DFT results

When an O atom (neighbours Ga at 2.04 Å (which has 5 O), In at 2.09 Å (5 O), In at 2.19 Å (6 O), In at 2.32 Å (4 O); 2.78 Å from the defect) at an O vacancy (charge +1; the missing O was bonded to 1 In, 1 Ga and 1 Zn; nearest metals In at 2.0 Å, Zn at 2.0 Å, Ga at 2.6 Å, Ga at 3.2 Å and In at 3.8 Å) in amorphous InGaZnO4 generated with a cooling rate of 3 K/ps is calculated with HSE06 on r2SCAN geometries (remark: a learned potential made the glass; it may ionize in a larger cell; this form is never the stable one in HSE06), the s-projected atomic spin population (PAW sphere) is 0.007 electrons and the on-site p spin magnetisation within the PAW radius is 0.029 electrons. We ran CCSD(T)//ωB97X-D3(BJ) on the gas-phase dissociation TeH(NCO) → Te(NCO) + H (remark: not checked against measurements) and found that its dissociation energy at 0 K is 2.59 eV.